compound & space group & system & theory & remark & lower limit of the stable charge states [e] \\
\hline
stibnite (Sb2S3) & - & Bi_Sb, substitutional on Wyckoff letter c (multiplicity 4), sulfur coordination number 6, mean neighbour distance 2.84 Å & r2SCAN+rVV10 with HSE06 band edges & a lower state may be missing; a charge may not be stable; the carriers may be the host's own; a further charge may be stable & -2 \\
cubic ordered Ga0.25Al0.75P & P-43m, no. 215 & Nb_Al, alloy with an ordered atomic arrangement & HSE06 & - & 0.00 \\
cubic La2O3 & Ia-3, no. 206 & In_La, Wyckoff 8a site, 6-fold coordinated by O, mean neighbour distance 2.45 Å & HSE06 & - & -2 \\
tetragonal ordered Mg0.5Zn0.5Se & P-4m2, no. 115 & Ta_Mg, alloy with an ordered atomic arrangement & r2SCAN+rVV10 with HSE06 band edges & a charge may not be stable & -1 \\
tetragonal ordered Ga0.5Al0.5Sb & P-4m2, no. 115 & Rh_Al, alloy with an ordered atomic arrangement & DD-RSH-CAM & a charge may not be stable & -2 \\
ordered Hf0.5Zr0.5O2 & P21, no. 4 & Mn_Zr, alloy with an ordered atomic arrangement & HSE06 & this method missed its lab check & -2 \\
sellaite (MgF2) & - & Fe_i & r2SCAN with HSE06 band edges & a lower state may be missing; the guest may have taken a host atom's site; a further charge may be stable & -1 \\
2H-MoSe2 & P63/mmc & Pd on Mo's site & r2SCAN+rVV10 with HSE06 band edges & a charge may not be stable & -2 \\